Q: What does r2SCAN+rVV10 give for C18H30CdN4O6S2 (space group P-1)?
A: The occupation n_2p per C atom is 2.9, the mean energy of the filled carbon 2p states measured from the valence band edge is -5.04 eV, the occupation n_2p per O atom is 4.9, the mean energy of the filled oxygen 2p states measured from the valence band edge is -3.31 eV, the occupation n_3p per S atom is 1.5 and the mean energy of the filled sulfur 3p states measured from the valence band edge is -6.99 eV.

Task: estimate the r2SCAN+U result for Ba$_{2}$Gd$_{2}$Co$_{4}$O$_{11}$ (space group P2/m, No. 10).
Answer: Gd quadrupolar coupling constant C$_{Q}$ (absolute value) 90.4 MHz and highest Gd NQR frequency 46.3 MHz

Task: estimate the r2SCAN+rVV10 result for Ba$_{2}$AgNpS$_{5}$ (space group Cmc2$_{1}$, No. 36).
Answer: VB1–VB2 splitting in the spin channel of the VBM 0.09 eV

Q: What does DFT (r2SCAN) give for Ce$_{2}$Re$_{3}$Si$_{5}$ (space group P4/mnc, No. 128)?
A: The average volume per atom is 17 Å3/atom.

Q: What does r2SCAN shifted to the HSE06 gap give for K$_{3}$SeF$_{7}$ (space group P4/mbm, No. 127)?
A: The refractive index in the long-wavelength limit is 1.56, the electronic dielectric constant is 2.44, the n(589 nm) is 1.58, the long-wavelength birefringence is 0.012, the birefringence value (Δn) at λ = 589 nm is 0.011 and the ν$_{d}$ is 36.

Q: What does DFT (r2SCAN) give for Li$_{2}$SrZrO$_{4}$ (space group I$\bar{4}$2m, No. 121)?
A: The formation energy is -2.9 eV/atom.

Q: What does DFT (r2SCAN) give for WNi$_{12}$Ga$_{3}$ (space group P4/mmm, No. 123)?
A: The D(E$_{F}$) is 0.35 per eV per atom.

Task: estimate the r2SCAN+rVV10 result for Na$_{2}$LaAcSe$_{4}$ (space group P2/m, No. 10).
Answer: m*$_{DOS}$ (electrons) 0.79 m_e, conduction band effective density of states N$_{c}$ at 300 K 1.8e+19 per cm³, energy separation to the next conduction band 0.06 eV, hole mass 1.4 m_e, hole DOS effective mass 4.1 m_e and N$_{v}$ at 300 K 2.1e+20 per cm³